DFT results

Sr3Pd3Si (P-1), neutral Sr vacancy (next to 6 Pd and 2 Si), 28-atom cell; r²SCAN; average outward relaxation of the first-neighbor shell around the defect: 0.025 Å; largest host-atom relaxation distance: 0.663 Å
Hf2ZrC2N (P-3m1), neutral Zr-on-Hf antisite, supercell of 24 atoms; r²SCAN; average outward relaxation of the first-neighbor shell around the defect: 0.017 Å; largest host-atom relaxation distance: 0.021 Å
InGaN2 (Cc), neutral In-on-Ga antisite (site 1 of 2), 32-atom cell; r²SCAN; average outward relaxation of the first-neighbor shell around the defect: 0.155 Å; largest host-atom relaxation distance: 0.175 Å
Cd3Zn3TeS3Se2 (Cm), neutral S vacancy (site 3 of 3), 36-atom cell; r²SCAN; average outward relaxation of the first-neighbor shell around the defect: -0.265 Å; largest host-atom relaxation distance: 0.619 Å
Rb2MgMnF6 (Fm-3m), neutral missing Mg atom, supercell of 40 atoms; r²SCAN; average outward relaxation of the first-neighbor shell around the defect: 0.286 Å; largest host-atom relaxation distance: 0.286 Å
GaAl2N2As (P3m1), neutral N-on-As antisite (site 2 of 2), supercell of 48 atoms; r²SCAN; average outward relaxation of the first-neighbor shell around the defect: -0.320 Å; largest host-atom relaxation distance: 0.457 Å
Lu2Te3 (R-3), neutral missing Te atom, supercell of 30 atoms; r²SCAN; average outward relaxation of the first-neighbor shell around the defect: -0.108 Å; largest host-atom relaxation distance: 0.205 Å
Ga7P2As5 (Cm), neutral missing Ga atom (site 5 of 7), supercell of 28 atoms; r²SCAN; average outward relaxation of the first-neighbor shell around the defect: -0.196 Å; largest host-atom relaxation distance: 0.214 Å
Nb4W3 (P1), neutral missing W atom (next to 9 Nb and 5 W), supercell of 35 atoms; r²SCAN; average outward relaxation of the first-neighbor shell around the defect: -0.024 Å; largest host-atom relaxation distance: 0.093 Å
Mg2Ir2Ga (P4/mbm), neutral Ga vacancy, 40-atom cell; r²SCAN; average outward relaxation of the first-neighbor shell around the defect: -0.089 Å; largest host-atom relaxation distance: 0.107 Å
WMo3SSe7 (P3m1), neutral Mo-on-Se antisite (site 3 of 7), supercell of 36 atoms; r2SCAN+rVV10; average outward relaxation of the first-neighbor shell around the defect: -0.089 Å; largest host-atom relaxation distance: 0.089 Å
Ti3Ir2CuGaAl2 (Amm2), neutral Ga-on-Ir antisite, supercell of 27 atoms; r²SCAN; average outward relaxation of the first-neighbor shell around the defect: 0.025 Å; largest host-atom relaxation distance: 0.060 Å
InAl2As3 (Cmc21), neutral Al vacancy, 36-atom cell; r²SCAN; average outward relaxation of the first-neighbor shell around the defect: -0.097 Å; largest host-atom relaxation distance: 0.169 Å
Na3AuIn2 (Fd-3m), neutral In vacancy, 24-atom cell; r²SCAN; average outward relaxation of the first-neighbor shell around the defect: -0.056 Å; largest host-atom relaxation distance: 0.219 Å
TiGa6 (P63/mmc), neutral Ga-on-Ti antisite, supercell of 28 atoms; r²SCAN; average outward relaxation of the first-neighbor shell around the defect: 0.025 Å; largest host-atom relaxation distance: 0.133 Å
Pb8S4SeTe3 (P-1), neutral Se-on-Pb antisite (site 1 of 4), 32-atom cell; r²SCAN; average outward relaxation of the first-neighbor shell around the defect: 0.044 Å; largest host-atom relaxation distance: 0.364 Å